{"compound": "Mo2ReS3Se3", "system": "isolated sheet, +2% biaxial strain in its plane", "method": "WC", "remark": "doubtful", "vacuum work function [eV]": 4.14}
{"compound": "SnMoSe4", "system": "isolated sheet", "method": "HSE06 hybrid DFT", "remark": "doubtful: this k-mesh is coarse for a metal", "vacuum work function [eV]": 5.72}